DFT results

When a neutral Cu-on-Pd antisite (site 2 of 7) in Pd14CuBi (Amm2) (32-atom cell, from the pure elements) is calculated with optB86b-vdW (remark: doubtful: it includes the strain energy of another functional's geometry), the E_form is -0.28 eV.